Computed values

When a Zn atom (bonded to 4 O; 3.84 Å from the defect) at an O vacancy holding one H (charge -1; as H on metal; the missing O was bonded to 1 In, 1 Ga and 2 Zn; nearest metals In at 2.0 Å, Zn at 2.0 Å, Zn at 2.1 Å, Ga at 2.2 Å and Zn at 3.4 Å) in amorphous multicomponent oxide with In, Ga and Zn cations in a mole ratio of 1:1:2 is calculated with LAK on r2SCAN geometries (remark: such values missed their lab check; a learned potential made the glass; metals trap two of the electrons, and in HSE06 such forms are almost never as stable as charge +1), the quadrupole coupling C_Q of ⁶⁷Zn is 25.1 MHz. We ran ωB97X-D3(BJ) on the product complex of the gas-phase protonolysis V(N(CH3)2)4 + N2H4 → V(N(CH3)2)3(NH2NH) + HN(CH3)2 (spin-1/2 state) and found that its V-N distance (bond that the reaction breaks) is 4.09 Å, its V-N Mayer bond order (bond that the reaction breaks) is 0.00, its H-N distance (bond that the reaction breaks) is 2.27 Å, its H-N Mayer bond order (bond that the reaction breaks) is 0.03, its V-N distance (bond that the reaction forms) is 1.92 Å and its V-N Mayer bond order (bond that the reaction forms) is 1.29. We ran r2SCAN+rVV10 on the reaction ZnEt2 → ZnEt* + Et* (dissociative adsorption) on unterminated amorphous InGaZnO4 (simulation box cross-sectional area: 1.16 nm2) (remark: not checked against measurements; one patch of a glass that a learned potential made) and found that its adsorption energy before reaction (negative if bound) is -1.77 eV, its reaction energy (from the separated reactants to the product) is -2.16 eV and its reaction energy (from the separated reactants to the product, at the best site found) is -2.61 eV. When Y,Ce-codoped m-HfO2 (P21/c), 6.25% Y and 3.12% Ce per cation site, compensating V_O on 1.56% of O sites (cell and ions relaxed to zero stress, single Hf29Y2CeO63 SQS cell) is calculated with r2SCAN+rVV10, the mean Born effective charge of Y is 3.93 e, the mean Born effective charge of Hf is 5.12 e, the mean Born effective charge of Ce is 5.36 e and the mean Born effective charge of O is -2.57 e. When an interstitial Ag atom in Te-I (dopant-favourable growth limit, μ_Ag − μ_Ag(elemental) = -0.12 eV) is calculated with r2SCAN+rVV10 with HSE06 band edges (remark: an unsure finite-size correction; a lower state may be missing; not checked against measurements), the formation energy with Fermi level at valence band top (charge +1) is 0.60 eV and the formation energy with Fermi level in mid gap is 0.91 eV. We ran ωB97M-V/C-PCM//B3LYP-D4 on the aqueous cleavage of the Si-Si bond of SiH(OH)-Si on an edge of a ten-atom cage cut from silicon and capped with H, as on a (100) face (a cluster model of silicon) by F⁻ with NH4⁺ (3 further explicit waters, etchant at 1 mol/L, its parts already together, associative path) (remark: this method missed its lab check; B3LYP-D4 and ωB97M-V disagree, so the saddle may be misplaced) and found that its Gibbs energy barrier at 25 °C (largest rise from the reactants or any minimum reached first) is 43.6 kJ/mol and its log10 of the Eyring rate per bond in s⁻¹ (25 °C, 1 mol/L of preassociated etchant) is 5.1. When gaseous MoCl3Br (name: bromotrichloromolybdenum) is calculated with G0W0@ωB97X-D3(BJ)//ωB97X-D3(BJ) (remark: not checked against measurements), the binding energy of occupied level 13 (counted from the highest, with levels of like energy grouped) is 25.2 eV. We ran HSE06 on a complex of In incorporated on the Hf sublattice and Sn incorporated on the Hf sublattice in monoclinic HfO2 (No. 14) (charge 0, spin 1/2, about C1 symmetry, nucleus: Hf with 7 O at 2.04 to 2.22 Å, 2.22 Å from the atom with the most spin) (remark: a lower, rearranged state exists) and found that its net spin on the atom (in its Voronoi cell) is -0.012 electrons, its net p spin on the atom (in its PAW sphere) is -0.001 electrons and its net d spin on the atom (in its PAW sphere) is -0.012 electrons. We ran HSE06 on Mo incorporated on the Al sublattice in corundum (Al2O3) (overall spin moment 2 μB when the defect charge is +1, 3 μB when it is 0) (remark: such values missed their lab check) and found that its emission width at 0 K (electron capture at charge +1) is 0.76 eV and its emission width at 0 K (hole capture at charge 0) is 0.74 eV. When a complex of substitutional Si and a single vacancy in diamond (C) (charge +1, spin 1/2, about C2h symmetry, nucleus: C with 4 C at 1.53 to 1.54 Å, 4.44 Å from the atom with the most spin, mean of 4 alike) is calculated with HSE06, the isotropic ¹³C hyperfine coupling a is 3.09 MHz, the axial ¹³C hyperfine coupling b (A∥ = a + 2b) is 0.86 MHz, the net spin on the atom (in its Voronoi cell) is 0.005 electrons, the net s spin on the atom (in its PAW sphere) is 0.001 electrons and the net p spin on the atom (in its PAW sphere) is 0.004 electrons. When an H on metal at an O vacancy holding one H (charge -1; with two electrons trapped on metals) in amorphous In-Ga-Zn oxide (In:Ga:Zn = 1:3:2) is calculated with r2SCAN (remark: such values missed their lab check, which had only other elements; a learned potential made the glass; some sites may ionize in a larger cell; some sites aren't minima in HSE06; some sites include a lasting rearrangement of the glass; most sites are probably less stable than at charge +1), the size of the quadrupole coupling C_Q of ²H (mean over 26 sites) is 0.066 MHz, the size of the quadrupole coupling C_Q of ²H (lowest of 26 sites) is 0.036 MHz, the size of the quadrupole coupling C_Q of ²H (highest of 26 sites) is 0.088 MHz, the scatter (1σ) of the size of the quadrupole coupling C_Q of ²H (over 26 sites) is 0.015 MHz, the size of the quadrupole coupling C_Q of ²H (mean over the 6 sites where it's bonded to 1 Ga) is 0.077 MHz and the size of the quadrupole coupling C_Q of ²H (mean over the 9 sites where it's bonded to 1 Ga and 1 Zn) is 0.069 MHz. When a (110)-oriented BaTiO3/BaZrO3 perovskite superlattice (3 and 1 cation planes in turn, stress-free, space group Pmm2, pseudocubic axes a ≤ b, single domain at 0 K and fixed strain) is calculated with LDA (remark: the same calculation in r2SCAN+rVV10 missed its lab check; the cell is polar, so this may be a frozen ferroelectric's response), the permittivity between fields of ±1 MV/cm (normal to the layers) is 110, the polarization induced by 1 MV/cm (normal to the layers) is 9.69 μC/cm² and the energy density stored at 1 MV/cm (normal to the layers) is 4.64 J/cm³.